Computed values

Q: What does ωB97X-D3(BJ) give for gaseous BrO2⁻ (singlet, anion of: bromine dioxide)?
A: The Hirshfeld charge on the Br atom is 0.13 e and the Hirshfeld charge on each O atom is -0.56 e.

Q: What does ωB97X-D3(BJ) give for gaseous BrF⁺ (doublet, cation of: bromine monofluoride)?
A: The Hirshfeld charge on the Br atom is 0.91 e, the Hirshfeld charge on the F atom is 0.09 e, the Hirshfeld spin population on the Br atom is 0.83 and the Hirshfeld spin population on the F atom is 0.17.